Calculated properties

clean Ru(0001), reaction Hacac → acac* + H* (by O-H scission; Hacac = acetylacetone (enol)), in-plane cell area 1.01 nm² by r2SCAN+rVV10 -> Bader charge of the reacting Ru atom at the transition state 0.17 e, Bader charge of the reacting H atom at the transition state 0.18 e